r2SCAN+rVV10 run on Mo1 S1 Se1 in #164, at 600 K finished: frequency ω at which the normalized cumulative κ_L reaches 50% = 85 1/cm, frequency ω at which the normalized cumulative κ_L reaches 90% = 144 1/cm
DFT-r2SCAN run on Cu1 P1 Se1 in #62, at 300 K finished: frequency ω at which the normalized cumulative κ_L reaches 50% = 47 1/cm, frequency ω at which the normalized cumulative κ_L reaches 90% = 118 1/cm
DFT-r2SCAN run on marcasite-type RuAs2, at 600 K finished: frequency ω at which the normalized cumulative κ_L reaches 50% = 119 1/cm, frequency ω at which the normalized cumulative κ_L reaches 90% = 210 1/cm
r2SCAN+U run on SrMn2(P2O7)2 in P-1, at 300 K finished: frequency ω at which the normalized cumulative κ_L reaches 50% = 66 1/cm, frequency ω at which the normalized cumulative κ_L reaches 90% = 305 1/cm